DFT results

At the ωB97M-V//ωB97X-D3(BJ) level, the gas-phase dissociation Rh(acac)3⁺ → Rh(acac)2 + acac⁺ (rearranged) (acac: acetylacetonato) (remark: not checked against measurements) shows a dissociation energy at 0 K of 3.61 eV.

At the ωB97M-V//ωB97X-D3(BJ) level, the gas-phase dissociation TiH3(SH)⁺ (rearranged) → TiH3 + SH⁺ (remark: not checked against measurements) shows a dissociation energy at 0 K of 5.98 eV.

According to ωB97M-V//ωB97X-D3(BJ), the gas-phase dissociation TiF3(NMe2)⁺ → TiF2(NMe2) + F⁺ (remark: not checked against measurements) has a dissociation energy at 0 K of 14.36 eV.

According to ωB97M-V//ωB97X-D3(BJ), YCl₂(NCO)⁻(g) → YCl(NCO)(g) + Cl⁻(g) (remark: not checked against measurements) has a dissociation energy at 0 K of 3.26 eV.

According to ωB97M-V//ωB97X-D3(BJ), the gas-phase dissociation SnMe3(OH)⁺ → SnMe3 + OH⁺ (remark: not checked against measurements) has a dissociation energy at 0 K of 8.21 eV.

According to ωB97M-V//ωB97X-D3(BJ), the gas-phase dissociation RhCp(chd)⁻ (rearranged) → Rh(chd) + Cp⁻ (chd: 1,3-cyclohexadiene) (remark: not checked against measurements; the ion is at best metastable) has a dissociation energy at 0 K of 2.39 eV.

According to ωB97M-V//ωB97X-D3(BJ), the gas-phase release of a singly charged hydrogen cation from InHI⁺ to form InI (remark: not checked against measurements) has a dissociation energy at 0 K of 7.32 eV.

According to ωB97M-V//ωB97X-D3(BJ), the MoI₃⁻ + I dissociation channel of isolated MoI₄⁻ (remark: not checked against measurements; unsure, as CCSD(T) disagrees) has a dissociation energy at 0 K of 2.16 eV.

At the ωB97M-V//ωB97X-D3(BJ) level, the gas-phase dissociation TiF3(NMe2)⁻ → TiF3⁻ + NMe2 (remark: not checked against measurements) shows a dissociation energy at 0 K of 3.19 eV.

At the ωB97M-V//ωB97X-D3(BJ) level, the gas-phase dissociation Fe(CO)3(N2)⁺ → Fe(CO)2(N2) + CO⁺ (remark: not checked against measurements; the double hybrid and the other functionals disagree; far from the other functionals; a ground state's spin is unsure) shows a dissociation energy at 0 K of 8.95 eV.

According to ωB97M-V//ωB97X-D3(BJ), the dissociation of gas-phase CoFCl⁺ into CoCl⁺ and F (remark: not checked against measurements) has a dissociation energy at 0 K of 2.81 eV.

At the ωB97M-V//ωB97X-D3(BJ) level, the gas-phase dissociation Mo(C4H6)(CO)⁻ → Mo(CO)⁻ + 1,3-C4H6 (ligand: butadiene) (remark: not checked against measurements; a ground state's spin is unsure; spin-contaminated) shows a dissociation energy at 0 K of 2.67 eV.